Simulation summary

Formula & Space group & System & Theory & Remark & Result \\
\hline
ordered InP0.5As0.5 & R3m, No. 160 & +2% biaxial strain in the (0001) plane & DFT (PBEsol) & without LO-TO splitting & maximum zone-center phonon frequency (no LO-TO splitting) 313 1/cm \\
2H-YCuO2 & P6_3/mmc, No. 194 & - & DFT (PBEsol) & without LO-TO splitting & maximum zone-center phonon frequency (no LO-TO splitting) 730 1/cm \\
Ti2Cr & Cmcm, No. 63 & - & HSE06 hybrid DFT & - & lowest optical phonon frequency at Γ (imaginary shown as negative) 100.6 1/cm \\
SnGeBi2S5 & R3m, No. 160 & - & rVV10 & - & formation energy per atom -0.5 eV per atom \\
ordered Mg0.75Hg0.25S & P-43m, No. 215 & - & GAM & without LO-TO splitting & maximum zone-center phonon frequency (no LO-TO splitting) 315 1/cm \\
NbNiGe & I4/mmm & - & DFT (PBEsol) & - & electrical resistivity at 300 K 37 μΩ cm \\
Ga6BAs7 & R3m, No. 160 & - & HSE06 hybrid DFT & - & calculated band-gap energy 0.6 eV \\
ordered Ba0.5Ca0.5S & R-3m, No. 166 & on the lattice of SrCaS2 & DD-PBE0 & - & calculated E_g (direct) 3.706 eV \\
SrAgSb & P6_3/mmc, No. 194 & - & PBEsol+D3(BJ) & - & formation energy per atom -0.8 eV per atom \\
ordered Mg0.5Zn0.5O & Cmmm, No. 65 & - & r2SCAN meta-GGA & - & cell length a 7.767 Å; lattice constant b 7.780 Å; c 3.269 Å; mass density 4.092 g/cc; mean NN distance 1.946 Å; minimum first-shell distance around Zn 1.957 Å \\
BaCa2MgO & P4/mmm, No. 123 & - & HSE06 hybrid DFT & - & lowest optical phonon frequency at Γ (imaginary shown as negative) 69.76 1/cm \\
Ga5Sb3N6As2 & P3m1 & on the lattice of Ga5Al3N6As2 & WC & - & calculated band-gap energy 0.0 eV \\